melt-quenched amorphous Ga2O3–Al2O3 (89 mol% Ga2O3, 11 mol% Al2O3) | r2SCAN+rVV10 (remark: a learned potential made the glass) | density 5.018 g/cm³ | Young's modulus of elasticity 116.807 GPa | average cation coordination number 4.558 | bond length (mean) 1.883 Å | formation energy per atom (E_form) -2.133 eV/atom
a-Zr32Cu31Ta19P18 (at.%) | r²SCAN (remark: a learned potential made the glass) | density 8.76 g/cm³